First-principles data

[RPBE] MnP-type CrP in Pnma, (101) surface (remark: on (101), nearest to P): final-state energy E_FS for CO dissociation (adjacent fragments, RPBE) = 0.24 eV
[RPBE] Li2CuGa2(01-15) surface in #166 (remark: on (01−15), C next to Cu, Ga and Li, O to Li): final-state energy E_FS for CO dissociation (adjacent fragments, RPBE) = -0.61 eV
[RPBE] Hf2Nb2C3(3 1 -1) surface in #12 (remark: on (31−1), C next to Hf and Nb, O to Nb): final-state energy E_FS for CO dissociation (adjacent fragments, RPBE) = -2.78 eV